Computed values

Formula; Space group; Functional; Remark; Result
MnW7O24; P-1; r²SCAN+U; the magnetic order is undecided; "maximum local moment m_max 2.44 μB; saturation magnetization 0.03 T; energy advantage of parallel spin alignment over the best alternative arrangement 0.0 meV per magnetic atom"
Sr23AgW7ReO48; P-1; r²SCANh; -; magnetic moment 0.00 μB per atom
SrBi2O4; C2/m; DFT-HSE06; -; calculated direct gap Eg^dir 3.82 eV
La2AgPO2; C2/m; DFT-r2SCAN; -; "G 23 GPa; E 61 GPa"
BaB4N5H; P21/c; DFT-r2SCAN; -; B0 50 GPa
La3Al2Se7; P3; r²SCAN+rVV10; -; ΔEf -1.82 eV per atom
CoAl2; Fd-3m; DFT-r2SCAN; -; "density ρ 4.79 g/cm³; formation energy with respect to competing phases 45 meV/atom; energy of cohesion 4.36 eV per atom; total density of states (TDOS) at EF 0.50 per eV per atom"
GeMoO5; P4/n; r²SCAN+U; -; magnetic moment 0.00 μB per atom
CuMo4O12; P-1; r²SCAN+U; -; atomic volume 14.2 A^3/atom
PbCdGeS4; I-4; DFT-r2SCAN; -; "density ρ 5.07 g/cm³; formation energy with respect to competing phases 43 meV/atom; energy of cohesion 3.37 eV per atom"
K3MoO5; P4/nmm; DFT-HSE06; -; atomic volume 20.7 A^3/atom
Hf5Te4; I4/m; DFT-r2SCAN; -; "G 37 GPa; E 98 GPa"